1. monoclinic La₂InGaO₆ [P2₁/c]: SevenNet-l3i5 (machine-learned potential) shear modulus (Hill average) 61.28 GPa, Young's modulus (Hill average) 161.8 GPa, highest zone-centre vibration of the computed cell 593.5 cm⁻¹, energy of mixing from LaInO3 and LaGaO3 in the Pnma structure 12.30 meV/atom, Poisson's ratio (Hill average) 0.320, longitudinal speed of sound in a polycrystal 5.780 km/s
2. tetragonal FrLiMgTe₂ [I4̄m2]: PET-MAD-S 1.6 (machine-learned potential) shear modulus (Hill average) 13.64 GPa, Young's modulus (Hill average) 33.00 GPa, elastic constant C11 42.52 GPa, elastic constant C12 5.51 GPa, elastic constant C13 10.30 GPa, elastic constant C33 33.48 GPa
3. tetragonal Cd₂HgSSe₂ [I4̄m2]: PET-MAD-S 1.6 (machine-learned potential) shear modulus (Hill average) 14.80 GPa, Young's modulus (Hill average) 40.54 GPa, elastic constant C11 75.82 GPa, elastic constant C12 32.91 GPa, elastic constant C13 46.39 GPa, elastic constant C33 61.63 GPa
4. monoclinic Na₂Li₂MgZnTe₄ [Cm]: PBE0 shear modulus (Hill average) 13.38 GPa, Young's modulus (Hill average) 34.15 GPa, highest zone-centre vibration of the computed cell 361.1 cm⁻¹, Poisson's ratio (Hill average) 0.276, longitudinal speed of sound in a polycrystal 3.283 km/s, transverse speed of sound in a polycrystal 1.825 km/s